Computed values

A Re atom occupying a Si lattice site in β-Si3N4 was studied in HSE06, where its emission width at 300 K (hole capture at charge -1) equals 0.60 eV. An Y atom occupying a B lattice site in cubic BN was studied in HSE06 (remark: not converged with the cell's size), where its emission width at 300 K (electron capture at charge +1) equals 0.61 eV.